{"compound": "PbMoF6", "space_group": "R-3", "method": "LDA+SOC", "net spin moment [μ_B/atom]": 0.25}
{"compound": "Cr3WSb8", "space_group": "P422", "system": "-3.6% biaxial strain parallel to (110), zero out-of-plane strain", "method": "LDA", "net spin moment [μ_B/atom]": 0.55}